- orthorhombic ordered Ba0.5Ca0.5Si in Amm2, #38: r²SCAN permittivity at 633 nm (ε1) 11, permittivity at 633 nm (ε2) 10
- La5Ga2Al in I4/mcm: r²SCAN states at the Fermi level 1.00 per eV per atom
- orthorhombic PrMnB4 in Pbam, #55: r²SCAN states at the Fermi level per eV per atom of its element (Pr 5d) 0.24, states at the Fermi level per eV per atom of its element (Mn 3d) 0.73, states at the Fermi level per eV per atom of its element (B 2p) 0.12
- trigonal Ta3Mn8Al in P3m1, #156: r²SCAN bulk modulus 126 GPa